Computed values

Compound	Symmetry	Case	Theory	Remark	Result
Fe4As4Te3Se	#1	-	DFT-PBEsol	doubtful	hole effective mass m_h* harmonically averaged over directions 1.458 m0
Ba3InS4Cl	#140	neutral Ba vacancy (10-fold site), supercell size: 36 atoms	r2SCAN+D3(BJ)	-	cell spin magnetic moment 2 μ_B; largest local magnetic moment (spin contribution) 0.126 μ_B
Sr2OsH6	Fm-3m	Mg substituting for Sr, 1 in 8	DSH	-	calculated width of the largest electronic gap close to E_F 5.041 eV; calculated energy gap between occupied and unoccupied states 5.041 eV
Ta5RhPt4	#123	(101) facet, film thickness 8.3 Å	DFT (r2SCAN)	-	average nearest-neighbor distance 2.721 Å; extent of the slab's atomic coordinates along the surface normal 7.720 Å; shortest interatomic contact 2.624 Å
AuCuGa2O4	P-6m2	Ni substituting for Cu, 1 in 4	DFT (r2SCAN)	-	substitution energy E_sub 0.59 eV
MgPbSnS3	#156	(11-20) facet, film thickness 7.9 Å	DFT (r2SCAN)	-	electron affinity χ 3.20 eV
KTeOF3	#4	-	DFT (r2SCAN)	-	calculated width of the largest electronic gap close to E_F 4.916 eV; calculated energy gap between occupied and unoccupied states 4.916 eV
Fe3Ge	Fm-3m	Ga substituting for Fe (next to 8 Fe), 1 in 24	PBEsol+DMFT	-	largest long-lived d-shell local moment in the paramagnetic state 2.422 μ_B; largest unscreened (instantaneous) d-shell local moment 2.660 μ_B
FeRhPdZn	#216	(110) facet, film thickness 8.4 Å	hybrid DFT (HSE06)	-	vacuum work function 4.35 eV
V3MnGa2C2	P3m1	neutral Mn vacancy, 32-atom cell	DFT (r2SCAN)	doubtful	cell spin magnetic moment 7.998 μ_B
ordered Ga0.5Al0.5Se	-	nanosheet	DFT-PBEsol	doubtful	electron affinity χ 3.55 eV
Ti2VN3	P21/m	(010) surface, 4.4 Å film	DFT (r2SCAN)	-	vacuum work function 3.42 eV
Sc2CuGa2	#127	(100) facet, film thickness 9.7 Å	DFT (LDA)	doubtful: it includes the strain energy of another functional's geometry	surface energy σ 1.90 J m⁻²
Au5Cu6Zn	Immm	-	DFT-PBEsol	-	Debye temperature from elastic constants 226.4 K
SbGaTe3	#11	nanosheet, 2-layer	HSE06+D3	-	IP 5.00 eV
ordered GaP0.25As0.75	#8	C substitutional on As (site 6 of 6), 1 out of 12	BEEF-vdW	doubtful: it includes the strain energy of another functional's geometry	substitution energy E_sub 2.56 eV
Sn2ZnO3	Pmmn	-	MACE-MPA-0+D3(BJ) (machine-learned potential)	-	cell volume per atom 17.9 A^3/atom
TiTaAl4	#63	-	hybrid DFT (HSE06)	-	electronic DOS in a window of about ±0.4 eV centered on the Fermi energy 0.330 states/eV per atom
Se2S	P1	neutral Se vacancy (site 2 of 4), 36-atom cell, S-rich	PET-MAD-S 1.6+D3(BJ) (machine-learned potential)	-	E_form 0.48 eV
Ta2Co	#140	As substitutional on Co, 1 out of 8	DFT (r2SCAN)	-	lattice parameter a 6.114 Å; length of lattice vector c 4.977 Å; avg. dopant–NN distance (10 neighbors) 2.645 Å; relative change in volume per atom 1.380 %
ordered PbS0.6Te0.4	#166	-	MACE-MPA-0 (machine-learned potential)	-	formation enthalpy -0.48 eV per atom
ZrSn3Se8	#10	In substitutional on Sn (site 1 of 2), 1 out of 9	optPBE-vdW	-	electronic DOS in a window of about ±0.4 eV centered on the Fermi energy 0.430 states/eV per atom
iron trigallide	#136	Hg substitutional on Ga (3-fold site), 1 out of 24	PET-OMat-S (machine-learned potential)	-	substitution energy E_sub 1.14 eV
ordered MgS0.5Se0.5	#31	-	hybrid DFT (HSE06)	-	calculated electronic band gap 3.74 eV